monoclinic Al4 Ge2 La3 in C2/m, No. 12, Sn replacing Ge (SnGe), 1 out of 6 | HSEsol | average DOS within approximately ±0.4 eV of the Fermi level 0.294 states/eV per atom
SrHf2N3 in C2/m | r²SCAN | average DOS within approximately ±0.4 eV of the Fermi level 0.252 states/eV per atom
Nb8CN3 in P-3m1 | optPBE-vdW | average DOS within approximately ±0.4 eV of the Fermi level 0.438 states/eV per atom
Zr2InN in P21/m, C substituting for N, 1 in 8 | GGA-PBEsol | average DOS within approximately ±0.4 eV of the Fermi level 0.505 states/eV per atom
monoclinic O4 W1 Y1 in C2/c, No. 15, neutral vacancy on the W sublattice (VW), cell size N_atoms = 24 | HISS | average DOS within approximately ±0.4 eV of the Fermi level 0.162 states/eV per atom
Ba2AuIn4Ge3 in P-4m2 | rev-vdW-DF2 | average DOS within approximately ±0.4 eV of the Fermi level 0.417 states/eV per atom
tetragonal Au1 Mg1 N1 Ni2 in P4/mmm, No. 123 | r²SCAN | average DOS within approximately ±0.4 eV of the Fermi level 0.610 states/eV per atom
hexagonal Ba1 Pd5 in P6/mmm, No. 191, K replacing Ba (KBa), 1 out of 6 | r²SCAN | average DOS within approximately ±0.4 eV of the Fermi level 0.855 states/eV per atom
Ge10Si5C in P1, neutral Si vacancy (site 3 of 5), 32-atom cell | GFN1-xTB (tight binding) | average DOS within approximately ±0.4 eV of the Fermi level 0.294 states/eV per atom
MgCr6P4 in P-6m2, neutral P vacancy (6-fold site), 33-atom cell | GGA-PBEsol (remark: doubtful) | average DOS within approximately ±0.4 eV of the Fermi level 0.980 states/eV per atom | degree of spin polarisation around EF -13.09 % | net spin magnetisation per cell 2.143 μB | maximum local spin moment 1.052 μB
B19 TiPd | HSE | average DOS within approximately ±0.4 eV of the Fermi level 0.772 states/eV per atom
RuIrCuAl in P4mm, Ag substituting for Cu, 1 in 8 | r2SCAN+SOC | average DOS within approximately ±0.4 eV of the Fermi level 0.684 states/eV per atom
Sr2MgIn3Al4 in P-4m2 | r2SCAN+rVV10 | average DOS within approximately ±0.4 eV of the Fermi level 0.244 states/eV per atom
tetragonal Au1 Sn3 Sr2 Zn4 in P-4m2, No. 115, neutral vacancy on the Zn sublattice (VZn) (site 3 of 3), cell size N_atoms = 30 | r²SCAN | average DOS within approximately ±0.4 eV of the Fermi level 0.334 states/eV per atom
RhPt4 in R-3m, Ir substituting for Pt (next to 12 Pt), 1 in 28 | GGA-PBEsol | average DOS within approximately ±0.4 eV of the Fermi level 1.520 states/eV per atom
SnGe in R-3m, Al substituting for Sn (next to 4 Ge), 1 in 16 | MS1 | average DOS within approximately ±0.4 eV of the Fermi level 0.113 states/eV per atom
SrCo2O3 in Cmmm | GGA-PBEsol (remark: doubtful: it relaxed to a cell whose proportions differ from the given one's by over 8%) | average DOS within approximately ±0.4 eV of the Fermi level 0.791 states/eV per atom | degree of spin polarisation around EF -67.69 % | maximum local spin moment 1.313 μB
In7AsSb6 in Cm, Sn substituting for In (site 7 of 7), 1 in 21 | GGA-PBEsol | average DOS within approximately ±0.4 eV of the Fermi level 0.113 states/eV per atom
trigonal C1 N1 Ti2 in P3m1, No. 156 | HSE | average DOS within approximately ±0.4 eV of the Fermi level 0.240 states/eV per atom
fluorite-type AuIn2, Mg replacing Au (MgAu), 1 out of 8 | r2SCAN+SOC | average DOS within approximately ±0.4 eV of the Fermi level 0.329 states/eV per atom
hexagonal Ba1 In9 Rh2 in P6/mmm, No. 191 | GGA-PBEsol | average DOS within approximately ±0.4 eV of the Fermi level 0.305 states/eV per atom
VW5Mo6 in Immm | HSE | average DOS within approximately ±0.4 eV of the Fermi level 0.373 states/eV per atom
A15 Nb3Ir, Lu replacing Ir (LuIr), with 25% lutetium | r²SCAN | average DOS within approximately ±0.4 eV of the Fermi level 0.822 states/eV per atom
orthorhombic Ge4 Ni1 Pt4 Ru1 in Amm2, No. 38, neutral vacancy on the Ge sublattice (VGe) (next to 2 Ni, 4 Pt and 2 Ru), cell size N_atoms = 30 | TM | average DOS within approximately ±0.4 eV of the Fermi level 0.461 states/eV per atom
tetragonal ordered ScIn0.8Ga0.2 in P4/mmm, No. 123, neutral Sc-on-Ga antisite defect (ScGa), cell size N_atoms = 40 | r²SCAN | average DOS within approximately ±0.4 eV of the Fermi level 0.847 states/eV per atom
CoCu2Al2 in I4mm, Ni substituting for Co, 1 in 5 | GGA-PBEsol | average DOS within approximately ±0.4 eV of the Fermi level 0.457 states/eV per atom | degree of spin polarisation around EF -6.76 % | net spin magnetisation per cell 1.89 μB | maximum local spin moment 0.502 μB
orthorhombic Cu2 Ir1 Rh4 in Imm2, No. 44 | GGA-PBEsol | average DOS within approximately ±0.4 eV of the Fermi level 1.192 states/eV per atom
tetragonal Ca1 Ir4 Zn8 in I4/mmm, No. 139, neutral vacancy on the Zn sublattice (VZn) (next to 1 Ca, 4 Ir and 5 Zn), cell size N_atoms = 26 | r²SCAN | average DOS within approximately ±0.4 eV of the Fermi level 0.384 states/eV per atom
rhombohedral Ag7 In6 in R-3m, No. 166 | r²SCAN (remark: doubtful) | average DOS within approximately ±0.4 eV of the Fermi level 0.328 states/eV per atom
Ag2Cu2Al3 in R3m | TM | average DOS within approximately ±0.4 eV of the Fermi level 0.282 states/eV per atom
tetragonal Ge2 Hf2 Ti1 in P4/mbm, No. 127 | r²SCAN | average DOS within approximately ±0.4 eV of the Fermi level 0.704 states/eV per atom | polycrystalline shear modulus in the Voigt-Reuss-Hill approximation 96.50 GPa | Young's modulus (Voigt–Reuss–Hill average) 236.9 GPa | C11 271.7 GPa | C12 72.91 GPa | C13 94.99 GPa
tetragonal As1 Np1 S1 in P4/nmm, No. 129, neutral H interstitial (H_{i}), cell size N_atoms = 24 | GGA-PBEsol | average DOS within approximately ±0.4 eV of the Fermi level 1.621 states/eV per atom | degree of spin polarisation around EF 85.09 % | net spin magnetisation per cell 27.93 μB | maximum local spin moment 3.148 μB